{"compound": "orthorhombic NNbO3Sr2", "space_group": "No. 36", "method": "r²SCANh", "volume [Å³ per atom]": 14.8}
{"compound": "monoclinic FO3V2", "space_group": "No. 12", "method": "r²SCAN+U", "volume [Å³ per atom]": 10.7}
{"compound": "orthorhombic Np2SSe3", "space_group": "No. 51", "method": "r²SCAN+rVV10", "density [g/cm³]": 8.46, "energy above competing phases [meV/atom]": -3, "cohesive energy [eV/atom]": 5.20, "states at Fermi level [per eV per atom]": 0.52}
{"compound": "alpha-silver metavanadate", "experimental value": "AgVO3 (orthorhombic): density = 5200 kg/m³, or 5.2 g/cm³", "method": "r²SCAN+rVV10", "density [g/cm³]": 4.68, "energy above competing phases [meV/atom]": 89, "cohesive energy [eV/atom]": 5.12}